## wurtzite AlN in P6_3mc, hexagonal, manganese atom occupying an aluminum lattice site (Mn_Al), neutral charge state, spin moment 4 μB, defect density 1×10²⁰ cm⁻³
r2SCAN + T-matrix and Boltzmann transport results
remark: this method missed its lab check; leaves out scattering by the defect's spin or reorientation
mean phonon relaxation rate due to defect scattering at 2 THz: 1.0 ns⁻¹
mean phonon relaxation rate due to defect scattering at 3 THz: 6.9 ns⁻¹
mean phonon relaxation rate due to defect scattering at 4 THz: 41 ns⁻¹
mean phonon relaxation rate due to defect scattering at 6 THz: 210 ns⁻¹
mean phonon relaxation rate due to defect scattering at 8 THz: 91 ns⁻¹
mean phonon relaxation rate due to defect scattering at 12 THz: 75 ns⁻¹

## 4H-SiC, chromium atom occupying a silicon lattice site (Cr_Si), 4H phase, Si h-site, charge q = 0, 2 unpaired spins, defect density 1e20 cm⁻³
PBEsol (partly with r2SCAN force constants) + T-matrix and Boltzmann transport results
remark: the same calculation in r2SCAN missed its lab check; leaves out scattering by the defect's spin or reorientation; from a small supercell, whose images affect the defect strongly
mean phonon relaxation rate due to defect scattering at 2 THz: 0.16 ns⁻¹
mean phonon relaxation rate due to defect scattering at 3 THz: 0.98 ns⁻¹
mean phonon relaxation rate due to defect scattering at 4 THz: 4.4 ns⁻¹
mean phonon relaxation rate due to defect scattering at 6 THz: 140 ns⁻¹
mean phonon relaxation rate due to defect scattering at 8 THz: 99 ns⁻¹
mean phonon relaxation rate due to defect scattering at 12 THz: 66 ns⁻¹